Formula	Symmetry	System	Method	Work function Φ [eV]
Y$_2$Ga$_7$	C2/m, No. 12	(40$\bar{1}$) face	DFT-r2SCAN	4.10
Fe$_8$Co$_2$Ga	C2/m, No. 12	(40$\bar{1}$) face	DFT-r2SCAN	3.98
Ti$_6$Ge$_2$C	P$\bar{3}$m1, No. 164	(01$\bar{1}$1) face	DFT-r2SCAN	3.99
Sc$_3$Ga$_4$	Immm, No. 71	(010) face	DFT-r2SCAN	4.09